compound & symmetry & theory & calculated smallest direct gap [eV] \\
\hline
ScGa2AlN4 & No. 6 & DFT-PBE & 2.604 \\